orthorhombic Ag1 Sb3 Sn2 (Immm), (0 0 1) surface
functional: DFT-r2SCAN
surface energy: 0.32 J/m²

Mg2OsCu3 (R-3m), (21-31) surface
functional: DFT-r2SCAN
surface energy: 1.63 J/m²

cubic Laves phase ZrMo2, (3 1 1) surface
functional: DFT-r2SCAN
surface energy: 2.73 J/m²

monoclinic Al2 Cu2 Se3 Te1 (C2), (0 0 1) surface
functional: r²SCAN+rVV10
surface energy: 0.56 J/m²

Mg3CdTe4 (P-43m), (110) surface
functional: DFT-r2SCAN
surface energy: 0.36 J/m²

monoclinic C3 Ta1 Ti5 (C2/m), (1 3 -1) surface
functional: DFT-r2SCAN
surface energy: 2.10 J/m²

NbS3-HP (P21/m), (20-3) surface
functional: r²SCAN+D4
surface energy: 0.26 J/m²

Hf3InN (Cmcm), (130) surface
functional: DFT-r2SCAN
surface energy: 1.75 J/m²

MoPt2-type VPt2 (Immm), (110) surface
functional: DFT-r2SCAN
surface energy: 2.06 J/m²

orthorhombic Sb2 Sc3 Se1 (Immm), (0 1 0) surface
functional: r²SCAN+rVV10
surface energy: 0.70 J/m²

tetragonal B1 C1 Ni1 Y1 (P4/nmm), (1 1 0) surface, nonmagnetic calculation
functional: DFT-r2SCAN
surface energy: 1.60 J/m²

trigonal Au1 In2 Pd1 (P-3m1), (20-21) surface
functional: RPBE
surface energy: 0.57 J/m²